DFT results

With DD-PBE0 on HSE06 geometries, we obtain for Ge on Si's site next to N on Si's site in diamond cubic Si in Fd-3m (charge 0, spin 1/2, about C3v symmetry, nucleus: Si with 4 Si at 2.35 to 2.36 Å, 7.6 Å from the atom with the most spin, mean of 3 alike) (remark: sensitive to the k-mesh) an atomic spin population (Voronoi partitioning) of 0.008 electrons.